Simulation summary

DFT (r2SCAN) gives interstitial H in MoC [P-6m2] (most stable site, H next to 3 Mo and 6 C) a shortest H-Mo distance of 1.73 Å, a shortest H-C distance of 2.22 Å and a distance of H from the nearest ideal Mo site of 1.68 Å.